DFT results

D022 VAl3 (I4/mmm), Pd substituting for V, 1 in 9; optB88-vdW; density of states N(E) averaged over approximately EF ± 0.4 eV 0.315 states/eV per atom
Al4Ni2Co (100) (C2/m, No. 12), 13.1 Å thick layer; r2SCAN (remark: doubtful: the k-mesh, or the interpolation on it, may be too coarse); electron work function 4.32 eV
WAlO4 (Cmmm); rMS-RPBEl; density of states N(E) averaged over approximately EF ± 0.4 eV 0.188 states/eV per atom
Sb5Se8 (F-43m, No. 216); r2SCAN+D4+SOC; density of states N(E) averaged over approximately EF ± 0.4 eV 0.211 states/eV per atom
Rh4Ir5 (001) (I4/mmm, No. 139), 5.7 Å thick layer; r2SCAN+SOC (remark: doubtful); density of states N(E) averaged over approximately EF ± 0.2 eV 1.329 states/eV per atom
IrIn2, (110) film, about 9 Å thick; rMS-RPBEl; electron work function 4.20 eV
FeCaBa2O6 (110) (Fm-3m, No. 225), 5.8 Å thick layer; HSE12s; net spin moment 0.20 μB/atom
YSc5AlN7 (Cm), P substituting for N (site 2 of 7), 1 in 14; SCAN+rVV10 (remark: doubtful: it includes the strain energy of another functional's geometry); ΔE_sub 2.40 eV